Simulation summary

PBE0@PBE predicts that monoclinic SnZnO₂ (space group No. 8) has a calculated Eg^dir of 3.524 eV.